Computed values

- gas-phase dissociation Rh(iPr-amd)(CO)2⁺ → Rh(CO)2 + iPr-amd⁺ (rearranged), iPr-amd: N,N'-diisopropylacetamidinato: ωB97M-V//ωB97X-D3(BJ) (remark: not checked against measurements) dissociation energy at 0 K 2.43 eV
- gas-phase dissociation Sb(vinyl)⁻ → Sb⁻ + C2H3: ωB97M-V//ωB97X-D3(BJ) (remark: not checked against measurements) dissociation energy at 0 K 2.62 eV
- the gas-phase dissociation YCl2(NCO)⁺ → YCl(NCO)⁺ + Cl: ωB97M-V//ωB97X-D3(BJ) (remark: not checked against measurements) dissociation energy at 0 K 1.44 eV
- the gas-phase dissociation CuH(acac)⁻ → Cu(acac) + H⁻, acac: acetylacetonato: ωB97M-V//ωB97X-D3(BJ) (remark: not checked against measurements; the double hybrid and the other functionals disagree) dissociation energy at 0 K 3.05 eV